{"compound": "rutile (TiO2)", "system": "Tc on the Ti site (Tc_Ti), charge +2, spin 1/2, about C2 symmetry, nucleus: Ti with 6 O at 1.87 to 2.04 Å, 3.04 Å from the atom with the most spin, mean of 2 alike", "method": "PBEsol on HSE06 geometries", "remark": "hardly checked against measurements for such a metal", "isotropic part of the ⁴⁷Ti hyperfine tensor [MHz]": -11.9, "dipolar hyperfine constant T for ⁴⁷Ti (A∥ = a_iso + 2T) [MHz]": -1.21}